First-principles data

Q: What does DFT-r2SCAN give for RhIrPt (Pmmn)?
A: The E_form is -0.02 eV per atom.

Task: estimate the DFT-r2SCAN result for TiTe4 (P4/mcc).
Answer: E_form -0.46 eV per atom

Q: What does r²SCAN+U give for Na2Ca6Mn8H3Si15BO45 (P1)?
A: The E_form is -2.81 eV per atom.

Q: What does r²SCAN+rVV10 give for Ge(SeO4)2 (P-3)?
A: The E_form is -0.88 eV per atom.

Task: estimate the r²SCAN+rVV10 result for CuSbAs2 (P-4m2).
Answer: E_form 0.07 eV per atom

Task: estimate the DFT-r2SCAN result for Pd3In2P (Cmcm).
Answer: E_form -0.54 eV per atom

Task: estimate the r²SCAN+U result for AuVMoO6 (P2_1/m).
Answer: E_form -1.71 eV per atom

Q: What does DFT-r2SCAN give for K6Li5TlBa5Zn6GeF36 (Cm)?
A: The E_form is -3.15 eV per atom.